Calculated properties

r2SCAN+rVV10 gives Ac2TeS2 (space group P-3m1) an electron effective mass in the ab plane of 0.57 mₑ and an electron effective mass along the c axis of 0.71 mₑ.
DFT (r2SCAN) gives Sb2O5 (space group Cmmm) an electron effective mass along the c axis of 0.18 mₑ, an electron effective mass m_e* along the b direction of 0.18 mₑ and an electron effective mass along a of 0.19 mₑ.
DFT (r2SCAN) gives RbSb2O4(PO4) (space group C2/c) an electron effective mass m_e* along the b direction of 0.41 mₑ, an electron effective mass along a direction 11° from the reciprocal axis c* of 0.50 mₑ and an effective mass of electrons at an angle of 11° to the crystallographic a axis of 0.65 mₑ.
r2SCAN+rVV10 gives TlSrVS4 (space group P21/m) an electron effective mass m_e* along the b direction of 0.89 mₑ, an effective mass of electrons at an angle of 18° to the crystallographic a axis of 1.4 mₑ and an electron effective mass along a direction 18° from the reciprocal axis c* of 5.8 mₑ.
r2SCAN+rVV10 predicts that rhombohedral ZnCs6Br8 (space group R-3, No. 148) has an electron effective mass in the ab plane of 0.74 mₑ and an electron effective mass along the c axis of 0.58 mₑ.
DFT (r2SCAN) predicts that Pr3Si2O8Cl (space group C2/c) has an electron effective mass m_e* along the b direction of 0.56 mₑ, a conduction-band effective mass 8° off the bc-plane normal of 1.4 mₑ and an electron m* at 8° relative to the c axis of 2.6 mₑ.
DFT (r2SCAN) gives monoclinic Sc2Ba2O5 (space group C2/c, No. 15) an electron m* at 21° relative to the c axis of 0.40 mₑ, an electron effective mass m_e* along the b direction of 0.99 mₑ and an electron effective mass along a direction 19° from [101] of 1.1 mₑ.
DFT (r2SCAN) predicts that hexagonal RhAgO2 (space group P63/mmc, No. 194) has an electron effective mass in the ab plane of 0.52 mₑ and an electron effective mass along the c axis of 0.44 mₑ.
r2SCAN+rVV10 predicts that triclinic PuH2Cl8 (space group P-1, No. 2) has an effective mass of electrons at an angle of 2° to the crystallographic a axis of 6.3 mₑ, a conduction-band effective mass at 16° to the b direction of 29 mₑ and an electron effective mass along a direction 16° from the reciprocal axis c* of 43 mₑ.
DFT (r2SCAN) gives rhombohedral PtMgF6 (space group R-3, No. 148) an electron effective mass in the ab plane of 7.8 mₑ and an electron effective mass along the c axis of 3.6 mₑ.
r2SCAN+rVV10 predicts that orthorhombic Ta2Sb2S7 (space group Imm2, No. 44) has an electron effective mass m_e* along the b direction of 0.47 mₑ, an electron effective mass along the c axis of 0.55 mₑ and an electron effective mass along a of 1.4 mₑ.
DFT (r2SCAN) gives monoclinic MoLaBO6 (space group P21, No. 4) an electron effective mass m_e* along the b direction of 2.5 mₑ and an electron effective mass along a direction 7° from [101] of 18 mₑ.
r2SCAN+rVV10 predicts that C12H18O5 (space group Pc) has a conduction-band effective mass 8° off the bc-plane normal of 3.5 mₑ and an electron m* at 8° relative to the c axis of 14 mₑ.
DFT (r2SCAN) gives orthorhombic SrSnO3 (strontium tin oxide) (space group Cmcm, No. 63) an electron effective mass along a of 0.28 mₑ, an electron effective mass m_e* along the b direction of 0.37 mₑ and an electron effective mass along the c axis of 0.41 mₑ.
DFT (r2SCAN) gives monoclinic SmP5O14 (space group P21/c, No. 14) an electron m* at 11° relative to the c axis of 0.54 mₑ, a conduction-band effective mass 11° off the bc-plane normal of 0.57 mₑ and an electron effective mass m_e* along the b direction of 0.58 mₑ.
r2SCAN+rVV10 predicts that triclinic C11H16N4O (space group P-1, No. 2) has an effective mass of electrons (27° from the normal to the a–c plane) of 2.0 mₑ, an electron effective mass along a direction 8° from [111] of 2.9 mₑ and a conduction-band effective mass 27° off the bc-plane normal of 13 mₑ.
DFT (r2SCAN) gives rhombohedral MnK3O3Se (space group R3c, No. 161) an electron effective mass in the ab plane of 40 mₑ and an electron effective mass along the c axis of 18 mₑ.
r2SCAN+rVV10 gives orthorhombic YSeCl (space group Pmmn, No. 59) an electron effective mass along a of 1.0 mₑ, an electron effective mass m_e* along the b direction of 1.2 mₑ and an electron effective mass along the c axis of 1.5 mₑ.
r2SCAN+U gives Na2UTaO6 (space group P4mm) an electron effective mass in the ab plane of 2.6 mₑ and an electron effective mass along the c axis of 5.1 mₑ.
r2SCAN+rVV10 gives tetragonal MgK2SiTe4 (space group I-42m, No. 121) an electron effective mass in the ab plane of 0.40 mₑ and an electron effective mass along the c axis of 0.42 mₑ.
DFT (r2SCAN) predicts that orthorhombic Ba2GeO4 (dibarium germanate) (space group Pna21, No. 33) has an electron effective mass along the c axis of 0.41 mₑ, an electron effective mass m_e* along the b direction of 0.42 mₑ and an electron effective mass along a of 0.49 mₑ.
r2SCAN+rVV10 gives monoclinic CuCsTe (space group C2/m, No. 12) an electron effective mass m_e* along the b direction of 0.35 mₑ, an electron effective mass along a direction 21° from the reciprocal axis c* of 0.41 mₑ and an effective mass of electrons in the [10−1] direction of 0.82 mₑ.
r2SCAN+rVV10 gives YVSe4 (space group P-1) an electron effective mass m_e* along the b direction of 1.0 mₑ and a conduction-band effective mass 3° off the bc-plane normal of 2.7 mₑ.
DFT (r2SCAN) gives LiRhGeO4 (space group Imma) an electron effective mass along the c axis of 0.68 mₑ, an electron effective mass along a of 0.90 mₑ and an electron effective mass m_e* along the b direction of 1.0 mₑ.
r2SCAN+rVV10 gives triclinic C14H10N4O3 (space group P-1, No. 2) an electron effective mass along a direction 27° from [1−1−1] of 6.4 mₑ, an electron effective mass along a direction 19° from [101] of 8.9 mₑ and a conduction-band effective mass at 15° to the b direction of 16 mₑ.
r2SCAN+rVV10 gives monoclinic C6H6Br3N (space group P21/m, No. 11) an effective mass of electrons at an angle of 6° to the crystallographic a axis of 2.0 mₑ, an electron effective mass m_e* along the b direction of 3.0 mₑ and an electron effective mass along a direction 6° from the reciprocal axis c* of 20 mₑ.
DFT (r2SCAN) predicts that trigonal SnLiFrF6 (space group P312, No. 149) has an electron effective mass in the ab plane of 0.65 mₑ and an electron effective mass along the c axis of 0.66 mₑ.
r2SCAN+rVV10 predicts that Tl3ICl2 (space group Immm) has an electron effective mass along the c axis of 0.34 mₑ, an electron effective mass along a of 0.35 mₑ and an electron effective mass m_e* along the b direction of 0.41 mₑ.
r2SCAN+rVV10 predicts that monoclinic C14H12Cl2N2 (space group P21/c, No. 14) has an electron effective mass m_e* along the b direction of 3.2 mₑ, an electron effective mass along a direction 25° from [101] of 8.1 mₑ and an electron effective mass along a direction 16° from [10−1] of 46 mₑ.
DFT (r2SCAN) predicts that rhombohedral ScRb2IO6 (space group R-3m, No. 166) has an electron effective mass in the ab plane of 6.2 mₑ and an electron effective mass along the c axis of 1.1 mₑ.
r2SCAN+rVV10 predicts that triclinic TaRb2Te3 (space group P-1, No. 2) has an electron effective mass along a direction 19° from [1−1−1] of 1.7 mₑ, an electron effective mass along a direction 11° from [11−1] of 2.2 mₑ and an electron effective mass along a direction 24° from [101] of 8.0 mₑ.
r2SCAN+rVV10 predicts that Ba2CeAg2S5 (space group C2/m) has an electron effective mass m_e* along the b direction of 5.9 mₑ.